Simulation summary

PET-MAD-S 1.6 (machine-learned potential) predicts that Ba2Li2CS (P-6m2) has a heat of formation of -0.53 eV per atom.
HSE06@PBE predicts that CdTe (cadmium telluride) has a calculated energy band gap of 1.46 eV. In the lab, CdTe (F-43m) shows a band gap of 1.44 eV (cubic, direct).
DFT-PBE predicts that the (110) surface plane of zinc blende InBi (11.9 Å slab) (remark: doubtful: it includes the strain energy of another functional's geometry) has a surface formation energy of 0.25 J m⁻².
MEAM (force field) gives the (001) surface plane of intermetallic Co2Pd (Immm, orthorhombic) (7.9 Å slab) a surface formation energy of 2.11 J m⁻².
DFT (LDA) gives the (010) surface plane of GeSiN2O (Cc, monoclinic) (5.6 Å slab) an EA of 4.58 eV.
DFT-PBEsol predicts that the (101) surface plane of intermetallic Ta2Co (I4/mcm, tetragonal) (9.5 Å slab) has an average nearest-neighbor distance of 2.489 angstrom, a slab thickness between the outermost nuclei of 7.989 angstrom and a minimum atomic pair distance r_min of 2.388 angstrom.
r2SCAN+rVV10 gives a two-dimensional crystal of Fe2PCl (P4mm, tetragonal) (2-layer-thick film) (remark: doubtful) an average DOS within approximately ±0.2 eV of the Fermi level of 0.597 states/eV per atom.
DFT (LDA) gives the (101) surface of rutile GeO2 (P42/mnm) (9.7 Å film) an ionization potential of 7.51 eV.
WC gives BiCuSeO (P4/nmm, tetragonal) a calculated minimum direct band gap of 0.461 eV.
HSE06@PBE predicts that the (001) surface plane of Si (H-passivated thin film, t = 8.2 Å) has a calculated minimum direct band gap of 2.144 eV. When bulk Si (Fd-3m) is measured, the smallest direct gap is 3.4 eV (298 K, at Γ).
DFT-PBEsol predicts that the (001) surface plane of Ta3Ge4Si2 (C2, monoclinic) (20.0 Å slab) has a surface formation energy of 2.29 J m⁻².
rSCAN predicts that the (010) surface of Pt2GeSi (P21/m) (7.4 Å film) has a WF of 4.87 eV.
DFT-PBE gives a neutral vacant Ge site (VGe) (site 3 of 6) in ordered Ge0.75Si0.25 (P3m1, trigonal) (supercell size: 32 atoms) (remark: doubtful: the moment doesn't fit the electron count, so bands are partly filled on this k-mesh) a net magnetic moment of the simulation cell (spin only) of 0.555 Bohr magnetons and a highest spin moment of any atom of 0.032 Bohr magnetons.
r2SCAN+D3(BJ) gives Sc-site Hf (HfSc) in ScAgP2S6 (P-31c, trigonal) (1 out of 4) a cell parameter a of 6.156 angstrom, a cell parameter along the c axis of 12.78 angstrom, a doped-site bond distance d_avg, averaged over the 6 nearest neighbours of 2.576 angstrom and a relative change in volume per atom of -0.222 %.
HSE06@PBE predicts that a two-dimensional crystal of ordered Sn0.5Ge0.5Se (P21/m, monoclinic) (2-layer-thick film) has an ionization potential of 4.95 eV.
optB88-vdW predicts that neutral Ge on the Si site (GeSi) (site 7 of 7) in ordered Si0.875Ge0.125 (Cm, monoclinic) (32-atom supercell, Si-rich conditions) (remark: doubtful: it includes the strain energy of another functional's geometry) has an E_form of -0.18 eV.
DFT (LDA) gives the (110) surface plane of intermetallic RuCuAl2 (P4/mmm, tetragonal) (10.7 Å slab) (remark: doubtful) a N(E_F) of 0.355 states/eV per atom.
DFT-PBEsol gives the (110) surface of chalcopyrite CdGeAs2 (I-42d) (8.4 Å film) an ionization potential of 4.98 eV.
DFT-PBE predicts that ZrSn3O8 (Immm) has a calculated largest energy gap near the Fermi level of 1.843 eV and a calculated energy of the lowest unoccupied state relative to the highest occupied state of 1.843 eV.
DFT-PBE predicts that InGaN2 (Cm) has a mean In–neighbor distance (4 nearest neighbors) of 2.157 angstrom.
DFT-PBE gives Hg-site Ag (AgHg) in Cd2HgZnS4 (cadmium mercury zinc sulfide) (P3m1, trigonal) (1 out of 4) (remark: doubtful: the moment doesn't fit the electron count, so bands are partly filled on this k-mesh) a net magnetic moment of the simulation cell (spin only) of 0.556 Bohr magnetons and a highest spin moment of any atom of 0.111 Bohr magnetons.
DFT-PBEsol predicts that In4Al3GaSb8 (indium aluminum gallium antimonide) (I-4m2, tetragonal) has an average volume per atom of 31.8 A^3/atom.
DFT-PBE predicts that the (010) surface plane of Ta2O5 (tantalum oxide) (Pmmn, orthorhombic) (19.5 Å slab) has an ionization potential of 5.56 eV.
DFT-PBE gives the (001) surface of MoCr2Si6 (C222) (19.3 Å film) (remark: doubtful) a surface formation energy of 1.88 J m⁻².
DFT-PBEsol gives wurtzite GaSb (P63mc) an average volume per atom of 28.4 A^3/atom.
MACE-MPA-0 (machine-learned potential) predicts that a neutral vacant Se site (VSe) (site 2 of 4) in TiSnSe4 (titanium tin selenide) (P3m1, trigonal) (24-atom simulation cell, with respect to the elemental phases) (remark: doubtful: it includes the strain energy of another functional's geometry) has an E_form of 1.13 eV.
rev-vdW-DF2 predicts that Te-site I (ITe) (site 5 of 7) in GeBi2Sb2Te7 (P3m1, trigonal) (1 out of 21) has a cell parameter a of 4.394 angstrom, a cell parameter along the c axis of 23.45 angstrom, a doped-site bond distance d_avg, averaged over the 6 nearest neighbours of 3.297 angstrom and a relative change in volume per atom of 1.056 %.
DFT-PBE gives the (100) surface of rutile TiO2 (P42/mnm) (11.6 Å film) an EA of 5.55 eV. Experimentally, TiO2 (rutile, P42/mnm) has an electron affinity of 3.9 eV (approximate).
DFT-PBEsol predicts that Al-site Sn (SnAl) (site 2 of 2) in InGaAl2O6 (indium gallium aluminum oxide) (R3, rhombohedral) (1 out of 8) has a substitution energy of 5.61 eV.
DFT-HSE06 gives GaVS4 (gallium vanadium sulfide) (Cmcm, orthorhombic) a calculated energy band gap of 1.24 eV.
DFT-r2SCAN predicts that the (010) surface plane of ordered W0.5Mo0.5O2 (Cmmm, orthorhombic) (3.5 Å slab) has a WF of 5.64 eV.
PET-MAD-S 1.6 (machine-learned potential) predicts that Zn2TiSnO6 (zinc titanium tin oxide) (R3, rhombohedral) has an average volume per atom of 10.7 A^3/atom.